Calculated properties

Within hybrid DFT (HSE06), AgAtIn2Po3 in P1 is found to have a calculated widest gap near the Fermi level of 0.480 eV and a calculated gap between filled and empty levels of 0.480 eV.
Within HISS, rhodium-site cobalt (Co_Rh) (site 2 of 2) in RhRu3 in P-6m2 (dopant: Co, 16.7%) (remark: doubtful: the cell isn't fully relaxed) is found to have a density of states within about 0.4 eV of the Fermi level of 0.597 states/eV per atom, a spin polarisation near the Fermi level of -1.60 %, a net spin moment of the cell of 0.668 μB and a largest spin moment on one atom of 2.309 μB.
Within PET-OMAD-S (machine-learned potential), HfPdSi2(010) surface in Pmc2_1 (20.9 Å thick) is found to have a surface energy of 2.58 J/m².
Within DFT (r2SCAN), Sb substituting for Te in Ba6S5Te in C2/m (1 in 4) is found to have a calculated widest gap near the Fermi level of 1.158 eV and a calculated gap between filled and empty levels of 0.521 eV.